DFT results

Calculations on Li4ZrTiO6 in C2 with PBEsol yield a low-frequency dielectric constant of 38.